Computed values

Formula, Case, Functional, Remark, Result
the gas-phase ligand exchange Ru(Me-amd)2(CO)2 + BH3 → RuH(Me-amd)(CO)2 + BH2N(C(CH3)(NCH3))(CH3), "Me-amd: N,N'-dimethylacetamidinate", ωB97X-V, -, distance between the newly bonded Ru and H atoms in the first product 1.54 Å; Mayer bond order of the new Ru-H bond in the first product 0.95; q_Hirshfeld(Ru) in product 1 0.34 e
the gas-phase ligand exchange Ru(Me-amd)2(CO)2 + AlH3 → RuH(Me-amd)(CO)2 + AlH2(Me-amd), "Me-amd: N,N'-dimethylacetamidinate", ωB97X-V, -, distance between the newly bonded Ru and H atoms in the first product 1.54 Å; Mayer bond order of the new Ru-H bond in the first product 0.95; q_Hirshfeld(Ru) in product 1 0.34 e
gaseous RuHCl⁺, "quartet, cation of: chlorohydridoruthenium", ωB97X-D3(BJ), -, Ru–H distance 1.545 Å; Ru–Cl distance 2.099 Å; Cl–Ru–H angle 87 degrees
gaseous RuHCl2, -, PBE0-D3(BJ), -, "Ru-H bond distance, center to ligand 1.556 Å; Ru-Cl bond distance, center to ligand 2.210 Å; intrinsic atomic orbital (IAO) charge of the central Ru atom 0.82 e; q(Ru) of the central atom from Bader analysis 1.00 e"
gaseous RuHF5, -, PBE0-D3(BJ), "a species has a lower, rearranged form", "Ru-H bond distance, center to ligand 1.560 Å; shortest center-to-ligand Ru-F distance 1.821 Å; longest Ru-F bond length, centre to ligand 1.859 Å; intrinsic atomic orbital (IAO) charge of the central Ru atom 1.97 e; q(Ru) of the central atom from Bader analysis 2.31 e"
gaseous RuHI2, -, PBE0-D3(BJ), -, "Ru-H bond distance, center to ligand 1.555 Å; Ru-I bond distance, center to ligand 2.527 Å; intrinsic atomic orbital (IAO) charge of the central Ru atom 0.60 e; q(Ru) of the central atom from Bader analysis 0.66 e"
gas-phase ligand exchange Ru(C2H5)Cp(CO)2 + AlH3 → RuH(C2H5)(CO)2 + AlH2Cp, -, ωB97X-V, -, distance between the newly bonded Ru and H atoms in the first product 1.54 Å; Mayer bond order of the new Ru-H bond in the first product 0.92; q_Hirshfeld(Ru) in product 1 0.28 e
gaseous RuH2F, name: fluorodihydridoruthenium, ωB97X-D3(BJ), "a species has a lower, rearranged form", Ru(center)–H(ligand) distance 1.553 Å; Ru–F distance 1.829 Å; F–Ru–H angle 106 degrees; θ_H-Ru-H 98 degrees